DFT results

Within DFT (r2SCAN), dissolved In in Ta2N in P-31m (rich limits set by the pure elements or spontaneous vacancies, ignoring other compounds) (remark: not checked against measurements) is found to have a Q<sub>int</sub> (equilibrium, Ta-rich, from the most stable site) of 7.53 eV and a Q<sub>int</sub> (equilibrium, N-rich, from the most stable site) of 9.08 eV.
Dissolved Ga in Nb2N in P-31m (rich limits set by the pure elements or spontaneous vacancies, ignoring other compounds) was studied in optB86b-vdW on r2SCAN geometries (remark: not checked against measurements), where its Q<sub>int</sub> (equilibrium, Nb-rich, from the most stable site) equals 3.68 eV and its Q<sub>int</sub> (equilibrium, N-rich, from the most stable site) equals 5.26 eV.